Simulation summary

ordered TaSe0.75S1.25 (P3m1) by r2SCAN+D3(BJ) (remark: without LO-TO splitting) -> maximum zone-center phonon frequency (no LO-TO splitting) 365 cm⁻¹
In3AlSbAs3 (R3m) by r²SCAN (remark: doubtful: the gap is so narrow that the bands may be inverted) -> m_e* 0.02 mₑ